Calculated properties

Compound; System; Method; Remark; Newly formed N–H bond distance in the product state [Å]
a-Si₃N₄ (NH₂ areal density = 4.3 nm⁻², NH areal density = 4.3 nm⁻²); "etch step (*N)SiF3 + HF(g) + HF(g) → *NH + HF(g) + SiF4(g) (HF breaking the last Si-N back bond, with a second HF as the proton's relay; once the site has reacted with 2 HF), reacting Si initially has nearest neighbors F at 1.57, 1.58 and 1.59 Å and N at 1.68 Å and loses its bond to the one at 1.68 Å, 1.16 nm² cell"; r²SCAN+rVV10; "its edge-sharing tetrahedra may be unusually reactive; one patch of a glass that a learned potential made; one site of one small amorphous model; the reference surface relaxed to a lower form; the surface is metastable, as it has a lower form"; 1.02